According to LDA, ScIn2Ga4AlAs8 in Pm (remark: doubtful: it includes the strain energy of another functional's geometry) has a ΔH_mix relative to In3Ga4AlAs8 (Pm) and Sc3Ga4AlAs8 (Pm) of 2.796 meV/atom.